First-principles data

Cu24Al7Pb (Imm2, no. 44) by DFT (r2SCAN) => formation enthalpy -0.13 eV atom⁻¹
HoRhIn (P-62m, no. 189) by DFT (PBEsol) => formation enthalpy -0.76 eV atom⁻¹
CdI2-type manganese diiodide by r2SCAN+rVV10 => formation enthalpy -0.81 eV atom⁻¹; vs experiment: formation enthalpy -242.8 kJ/mol (298 K)
Li2BaSi (Pmmn) by r2SCAN+rVV10 => formation enthalpy -0.34 eV atom⁻¹
Ba3Lu4O9 (R3) by hybrid DFT (HSE06) => formation enthalpy -3.28 eV atom⁻¹
BaBi2 (P21/m, no. 11) by r2SCAN+rVV10 => formation enthalpy -0.82 eV atom⁻¹
YAuO2 (R-3m, no. 166) by DFT (r2SCAN) => formation enthalpy -2.44 eV atom⁻¹
Y2Zn2Te (P-6m2, no. 187) by DFT (r2SCAN) => formation enthalpy -0.91 eV atom⁻¹